{"formula": "OH-terminated amorphous SiO2 (4.1 OH nm⁻²)", "case": "reaction O-H* + RuCpEt(CO)2 → O-Ru(C5H5)(CO)2* + C2H6 (RuCpEt(CO)2 = dicarbonyl(cyclopentadienyl)(ethyl)ruthenium) at a full inhibitor layer of acetic acid (bound by AcOH + OH* → C2H3O2* + H2O; 3.4 per nm²), surface cell area 1.45 nm²", "xc": "r2SCAN+rVV10", "remark": "a spectator ligand has slipped on or left its metal; an unconfirmed saddle; one patch of a glass that a learned potential made; the slab has a lower form", "transition-state H–C distance (reacting atoms) [Å]": 1.51, "transition-state Ru–O distance (reacting atoms) [Å]": 2.25, "transition-state O–H distance (reacting atoms) [Å]": 1.18, "transition-state Ru–C distance (reacting atoms) [Å]": 2.31}